Calculated properties

strontium nickel gallium silicide (SrNi2GaSi) (I4mm) was studied in PBE, where its formation energy equals -0.5 eV per atom.